DFT results

non-crystalline AlF3, reaction Al(C2H5)2* + F* + Zn(C2H5)2(g) → Al(C2H5)3* + ZnF(C2H5)(g) at a top Al atom (originally bonded to 5 F), 1.39 nm² cell / HSE06-D3(BJ)//r2SCAN+rVV10 (remark: not checked against measurements; a state may be metastable; one site of one small amorphous model) / reaction energy of the ligand's uptake 1.78 eV
non-crystalline ZrF4, reaction ZrCl* + F* + HCl(g) → ZrCl2* + HF(g) at a top Zr atom (originally bonded to 6 F), 1.39 nm² cell / r2SCAN+rVV10 (remark: not checked against measurements; a state may be metastable; one site of one small amorphous model) / reaction energy of the ligand's uptake 0.62 eV
fluorinated m-HfO2(-111) with 18.3 F/nm², reaction Hf(OCH3)3* + F* + Si(CH3)3(OCH3)(g) → Hf(OCH3)4* + SiF(CH3)3(g) at a top Hf atom (originally bonded to already come out onto the surface, 6.3 Å from its site, and has 6 F), in a rebuilt form of the surface, 1.31 nm² cell / RPBE//r2SCAN+rVV10 (remark: not checked against measurements; includes a rearrangement of the surface; the surface has many rebuilt forms, and lower ones may exist; the surface is metastable, as it has a lower form) / reaction energy of the ligand's uptake 0.14 eV
GaN(0001), with three Cl for every four top Ga atoms, reaction Ga(hfac)* + Cl* + Hhfac(g) → Ga(hfac)2* + HCl(g) at a top Ga atom (originally bonded to 3 N and 2 Cl), 1.05 nm² cell / HSE06-D3(BJ)//r2SCAN+rVV10 (remark: not checked against measurements; a state may be metastable; crowded by its periodic images; the polar slab has an unscreened field) / reaction energy of the ligand's uptake 3.26 eV